| formula | symmetry | case | lab value | functional | remark | result |
|---|---|---|---|---|---|---|
| VCrMnGe | F-43m | - | - | PET-OMat-S (machine-learned potential) | - | lowest optical phonon at the zone centre (negative if imaginary) 210.6 cm⁻¹ |
| MgZn5O6 | C222 | (010) biaxial strain, ε_∥ = +1.6%, ε_⊥ = 0 | - | HSE06+D3(BJ) | - | calculated smallest direct gap 2.690 eV |
| OsTlBr6 | R-3m | - | - | LDA | doubtful: it includes the strain energy of another functional's geometry | formation energy -0.80 eV per atom |
| Cd2Al2S2Se3 | P-3m1 | - | - | DD-RSH-CAM | - | calculated band gap 1.88 eV |
| Hg2MgTe3 | P-3m1 | - | - | BEEF-vdW | - | lowest optical phonon at the zone centre (negative if imaginary) -53.41 cm⁻¹ |
| Nb2AuC | P63/mmc | biaxial ε_∥ = +3%, (11-20) plane | - | PBEsol | - | volume 15.1 Å³ per atom |
| AgInSe2 | R-3m | same cell size and shape as AgBiSe2 | unstrained AgInSe2 (I-42d): band gap = 1.2 eV | MGGAC | - | calculated smallest direct gap 0.423 eV |
| V9Ir | C2/m | - | - | PBEsol | - | volume 13.0 Å³ per atom |
| chalcopyrite CuGaS2 | I-42d | - | density = 4.35 g/cm³ (chalcopyrite), a = 5.349, c = 10.47 Å (chalcopyrite) | PBEsol | - | density 4.407 g/cm³; mean distance to the nearest neighbour 2.285 Å; lattice constant a 5.310 Å; lattice constant c 10.55 Å; mean distance from the S site to its 4 nearest neighbours 2.294 Å |
| Fe4CoPd2Ni | I4/mmm | - | - | PBEsol | - | net magnetic moment 1.73 μB per atom |
| CoPt12Pd3 | P4/mmm | - | - | EAM (force field) | without LO-TO splitting | highest zone-center phonon frequency 202 cm⁻¹ |
| Ba2YFe3O8 | P4/mmm | - | - | CHGNet 0.3.0 (machine-learned potential) | - | volume 13.6 Å³ per atom |
| BaAu5Zn | I-4m2 | - | - | r2SCAN | doubtful: two programs disagree under PBEsol | refractive index at 193 nm 1.282 |
| Hf3Pt2S7Se3 | P3m1 | - | - | r2SCAN0 | - | calculated band gap 1.67 eV |
| Sc5Ga3N8 | Cmmm | - | - | vdW-DF-cx | doubtful: it includes the strain energy of another functional's geometry | energy relative to the P2/m order 10.33 meV/atom |
| Ag4PtCu3 | C2/m | - | - | r2SCAN | - | formation energy 0.06 eV per atom |
| Hg2Zn5Se7 | I-4m2 | - | - | vdW-DF-cx | - | volume 25.1 Å³ per atom |
| W6AgSe8 | R-3 | - | - | PBEsol | - | density of states within about 0.4 eV of the Fermi level 0.558 states/eV per atom; shear modulus (Hill average) 28.28 GPa; Young's modulus (Hill average) 75.32 GPa; elastic constant C11 95.74 GPa; elastic constant C12 46.75 GPa; elastic constant C13 56.51 GPa |
| TcCuF6 | R-3 | biaxial ε_∥ = +1.5%, (0001) plane | - | r2SCAN | - | lattice constant a 4.992 Å; lattice constant c 13.75 Å; density 4.625 g/cm³; mean distance to the nearest neighbour 1.931 Å; shortest distance from F to its first shell of neighbours 1.914 Å; longest distance from F to its first shell of neighbours 2.047 Å |
| Cd5MgSSe5 | P3m1 | - | - | GLLB-SC | - | hole mass (harmonic mean over directions) 0.378 m_e |
| Cd5OSe4 | I-4m2 | - | - | PBEsol | - | shear modulus (Hill average) 14.03 GPa; Young's modulus (Hill average) 38.98 GPa; elastic constant C11 89.47 GPa; elastic constant C12 44.85 GPa; elastic constant C13 52.50 GPa |
| TiN | P-6m2 | same cell size and shape as MoN | - | r2SCAN | - | mean distance to the nearest neighbour 2.182 Å; mean distance from the Ti site to its 6 nearest neighbours 2.182 Å |
| BaZn2Bi2 | I4/mmm | - | - | PBEsol | - | lowest optical phonon at the zone centre (negative if imaginary) 60.16 cm⁻¹ |
| IrRuZnGa | F-43m | biaxial ε_∥ = +2%, (110) plane | - | WC | - | density of states within about 0.2 eV of the Fermi level 0.970 states/eV per atom; mean Fermi velocity 4.207 10⁵ m/s |